DFT results

When HfS₂ (P-3m1) with Ta replacing 11.1% of the Hf atoms, i.e. 1.7×10²¹ Ta atoms per cm³ (bulk layered host at its undoped r2SCAN+rVV10 lattice constants, regularly spaced neutral dopants, without spin-orbit effects) is calculated with LAK on r²SCAN+rVV10 geometries (remark: not checked against measurements; the mass is rough, as the band is strongly mixed), the folding-corrected band slope dE/dk at the Fermi surface relative to the undoped band's is 0.99.
We ran LAK on r²SCAN geometries on the F-43m phase of InP with Al-for-In substitution at 6.25% of the In positions (doping level 1.2×10²¹ cm⁻³) (regular array of uncharged dopant atoms, r2SCAN+rVV10-optimized cell of the undoped host, spin-orbit effects omitted) (remark: not checked against measurements) and found that its CB velocity ratio (doped/undoped, corrected for zone folding, at the EF expected for 1 e⁻ per dopant) is 0.98, its spectral weight of the unfolded conduction band at the level corresponding to one electron per dopant is 96 %, its Al contribution to the conduction band at the energy reached by filling it with one electron per dopant is 1.8 % and its fraction of the conduction band on the replaced host atom prior to doping, at the filling level for one electron per dopant is 3.6 %.
When GaN (P63mc) with In on 1.39% of the Ga sites (6.1×10²⁰ cm⁻³) (periodic array of neutral dopants, at the undoped r2SCAN lattice, no spin-orbit coupling) is calculated with TASK on r²SCAN geometries (remark: not checked against measurements), the CB velocity ratio (doped/undoped, corrected for zone folding, at the EF expected for 1 e⁻ per dopant) is 0.99, the spectral weight of the unfolded conduction band at the level corresponding to one electron per dopant is 99 %, the In contribution to the conduction band at the energy reached by filling it with one electron per dopant is 1.4 % and the fraction of the conduction band on the replaced host atom prior to doping, at the filling level for one electron per dopant is 0.5 %.
We ran LAK on r²SCAN geometries on the F-43m phase of AlP with Be-for-Al substitution at 6.25% of the Al positions (doping level 1.5×10²¹ cm⁻³) (periodic charge-neutral doping, pristine r2SCAN lattice constants, SOC not included) (remark: not checked against measurements) and found that its folding-corrected band slope dE/dk at the Fermi surface relative to the undoped band's is 1.01, its spectral weight of the unfolded band at the Fermi surface is 90 %, its beryllium admixture in the band at the Fermi energy is 2.6 % and its percentage contribution of the replaced atom to the undoped band at the Fermi level is 1.1 %.